Computed values

[r2SCAN+rVV10 on r2SCAN geometries] hydroxylated monoclinic HfO2(-111), with 2.3 terminal OH, 2.3 bridging OH and 2.3 H2O per nm², recoil ejection of Hf from the surface, Hf knocked outward at 0° to the surface normal, starting 2.31 Å below the highest atom, 6 Hf-O bonds to the substrate, 1.31 nm² supercell at 0 K (remark: not checked against measurements): energy cost of removing a neutral hafnium atom with all atomic positions fixed = 25.07 eV
[r2SCAN meta-GGA] Si(111), with one H on each top Si atom, then modified (H replaced by Br: 7.8 per nm²), recoil ejection of SiBr from the surface, kick along the outward normal to the group SiBr as a whole, which has 3 Si-Si bonds to the surface and whose Si lies 2.23 Å below the highest atom, 1.15 nm² cell at 0 K (remark: this method missed its lab check on differences between elements' cohesive energies): frozen-geometry removal energy E_rem of neutral SiBr = 6.06 eV
[PBEsol on r2SCAN geometries] initially bare α-Al2O3(0001), then modified (O replaced by 2 F: 5.1 per nm²), recoil ejection of AlF from the surface, kick along the outward normal to the group AlF as a whole with ligands that it shared with its neighbours, which has 2 Al-O, 2 Al-F and 1 F-Al bonds to the surface and whose Al lies 1.70 Å below the highest atom, 1.37 nm² cell at 0 K (remark: not checked against measurements): frozen-geometry removal energy E_rem of neutral AlF = 12.38 eV
[RPBE on r2SCAN geometries] reconstructed OH-terminated amorphous SiO2 surface with 4.1 HF/nm² added, recoil ejection of H2O from the surface, outward-normal kick to the whole H2O, not covalently bound to the surface, H topmost, 1.45 nm² surface cell at 0 K (remark: not checked against measurements; a learned potential made the glass): frozen-geometry removal energy E_rem of neutral H2O = 0.55 eV
[PBEsol on r2SCAN geometries] clean Mo(110) + 1.2 N/nm², recoil ejection of MoN from the surface, kick along the outward normal to the group MoN as a whole with ligands that it shared with its neighbours, which has 10 Mo-Mo and 3 N-Mo bonds to the surface and whose Mo lies 1.10 Å below the highest atom, 0.84 nm² cell at 0 K (remark: the same calculation in r2SCAN missed its lab check on differences between elements' cohesive energies): frozen-geometry removal energy E_rem of neutral MoN = 14.29 eV
[HSE06 on r2SCAN geometries] F-modified Ge(100) (6.3 F atoms/nm² added to the clean p(2×2) buckled-dimer surface), recoil ejection of F from the surface, 1.28 nm² slab at 0 K, outermost F launched along the outward normal, 1 bond to substrate Ge (remark: the same calculation in r2SCAN missed its lab check on differences between elements' cohesive energies): energy cost of removing a neutral fluorine atom with all atomic positions fixed = 4.50 eV